1. Zr(AsO4)F(001) surface [C2/m, monoclinic], O termination above As: DFT-r2SCAN occupied surface-state energy relative to the VBM 1.18 eV, half the trace of the surface stress tensor (tensile positive) 2.5 N/m
2. Sb2F7(010) surface [P21/m, monoclinic], F termination above Sb: r²SCAN+rVV10 occupied surface-state energy relative to the VBM 0.17 eV, half the trace of the surface stress tensor (tensile positive) 0.5 N/m
3. Ba(SCN)2 (barium thiocyanate) [C2/c, monoclinic], (11-1)-oriented surface, S termination above C: DFT-r2SCAN occupied surface-state energy relative to the VBM 0.21 eV, half the trace of the surface stress tensor (tensile positive) 0.2 N/m
4. SrMo3O6(PO4)2(100) surface [P21/m, monoclinic], Sr termination above O: r²SCAN+U occupied surface-state energy relative to the VBM 0.38 eV, onset of empty surface states below the bulk CB edge 0.16 eV, half the trace of the surface stress tensor (tensile positive) -0.2 N/m
5. HT-K2LiAlF6(11-20) surface, 2 F termination above K2LiAlF2: DFT-r2SCAN occupied surface-state energy relative to the VBM 0.56 eV, onset of empty surface states below the bulk CB edge 0.83 eV, half the trace of the surface stress tensor (tensile positive) 0.0 N/m
6. Rb3YF6 [Fm-3m], (110) surface, ending in 2 F over Rb3YF2: DFT-r2SCAN occupied surface-state energy relative to the VBM 0.35 eV, half the trace of the surface stress tensor (tensile positive) 0.3 N/m
7. SrMnAsF(102) surface [P4/nmm, tetragonal], MnF termination above As: DFT-r2SCAN occupied surface-state energy relative to the VBM 0.18 eV, half the trace of the surface stress tensor (tensile positive) 0.7 N/m
8. BeCdSi2P4(100) surface [I-4, tetragonal], 2 P termination above BeCdSi2: DFT-r2SCAN occupied surface-state energy relative to the VBM 0.32 eV, half the trace of the surface stress tensor (tensile positive) 1.4 N/m
9. Sr2Co(BO3)2(20-1) surface [C2/m, monoclinic], O termination above B: r²SCAN+U occupied surface-state energy relative to the VBM 0.28 eV, half the trace of the surface stress tensor (tensile positive) 2.1 N/m
10. Rb2S3 (rubidium trisulfide) [Cmc21, orthorhombic], (010)-oriented surface, Rb termination above Rb and 2 S: r²SCAN+rVV10 occupied surface-state energy relative to the VBM 0.30 eV, half the trace of the surface stress tensor (tensile positive) 0.2 N/m
11. SrPdF4(112) surface [I4/mcm, tetragonal], F termination above 2 F: DFT-r2SCAN occupied surface-state energy relative to the VBM 0.19 eV, onset of empty surface states below the bulk CB edge 1.31 eV, half the trace of the surface stress tensor (tensile positive) 1.0 N/m
12. YZr2F11(112) surface [Ibam, orthorhombic], half a plane of F termination above F: DFT-r2SCAN occupied surface-state energy relative to the VBM 1.17 eV, onset of empty surface states below the bulk CB edge 0.31 eV, half the trace of the surface stress tensor (tensile positive) -0.7 N/m
13. NaAuS4O14(001) surface [P21/c, monoclinic], O termination above O, S, O, O and O: DFT-r2SCAN occupied surface-state energy relative to the VBM 0.52 eV, half the trace of the surface stress tensor (tensile positive) 0.3 N/m
14. CsMgH3(01-12) surface [R-3m, rhombohedral], half a plane of H termination above Cs: DFT-r2SCAN occupied surface-state energy relative to the VBM 0.11 eV, half the trace of the surface stress tensor (tensile positive) 0.1 N/m
15. CsTmSiS4(011) surface [P212121, orthorhombic], S (out of 3 S) termination above half a plane of Tm, S, Si, 2 S (out of 3 S) and Cs: r²SCAN+rVV10 (remark: 4f levels left out) occupied surface-state energy relative to the VBM 0.28 eV, half the trace of the surface stress tensor (tensile positive) 0.1 N/m
16. Ba2CuF6(110) surface [Cmce, orthorhombic], F termination above Ba: DFT-r2SCAN occupied surface-state energy relative to the VBM 0.18 eV, onset of empty surface states below the bulk CB edge 0.53 eV, half the trace of the surface stress tensor (tensile positive) 0.3 N/m
17. Sr2ScSbO6(010) surface [P21/c, monoclinic], 2 O termination above Sr2ScSbO2: DFT-r2SCAN occupied surface-state energy relative to the VBM 0.47 eV, onset of empty surface states below the bulk CB edge 1.25 eV, half the trace of the surface stress tensor (tensile positive) 0.8 N/m
18. Ba9La2S12(13-3) surface [C2/m, monoclinic], 2 S termination above Ba9La2S8: r²SCAN+rVV10 occupied surface-state energy relative to the VBM 0.29 eV, half the trace of the surface stress tensor (tensile positive) 0.7 N/m
19. double perovskite Sr2CoNbO6(111) surface [Fm-3m, cubic], half a plane of Co termination above SrO3: r²SCAN+U occupied surface-state energy relative to the VBM 0.12 eV, onset of empty surface states below the bulk CB edge 0.74 eV, half the trace of the surface stress tensor (tensile positive) -2.2 N/m
20. Ho2O2S (holmium oxysulfide) [P-3m1, trigonal], (01-11)-oriented surface, O termination above Ho: DFT-r2SCAN (remark: 4f levels left out) occupied surface-state energy relative to the VBM 0.24 eV, half the trace of the surface stress tensor (tensile positive) 1.9 N/m
21. quartz-type boron arsenate(10-10) surface [P3121, trigonal], O termination above half a plane of O, B (out of BAs), As (out of BAs), half a plane of O, O and O: DFT-r2SCAN occupied surface-state energy relative to the VBM 1.18 eV, half the trace of the surface stress tensor (tensile positive) -0.4 N/m
22. Sr2Hf3O8(110) surface [C2/m, monoclinic], O termination above O and Sr: DFT-r2SCAN occupied surface-state energy relative to the VBM 0.42 eV, onset of empty surface states below the bulk CB edge 0.19 eV, half the trace of the surface stress tensor (tensile positive) 0.6 N/m
23. GaTaO4 [C2/m], (001) surface, ending in O over O and GaO: DFT-r2SCAN occupied surface-state energy relative to the VBM 0.10 eV, half the trace of the surface stress tensor (tensile positive) 3.7 N/m
24. Ba4Sn3O10(010) surface [Cmce, orthorhombic], O termination above Ba and Sn: DFT-r2SCAN occupied surface-state energy relative to the VBM 0.13 eV, half the trace of the surface stress tensor (tensile positive) 0.7 N/m